Computed values

Crystal & Space group & System & Theory & Remark & Energy relative to the C2/m ordering with 50% unlike pairs [meV per atom] \\
\hline
CHf3N2 & C2/m & - & PET-OMat-S (machine-learned potential) & - & 3.665 \\
Al6NiTi & C2/m & C2/m atomic arrangement with 83% mixed pairs & hybrid DFT (HSE06) & doubtful: it includes the strain energy of another functional's geometry & 3.841 \\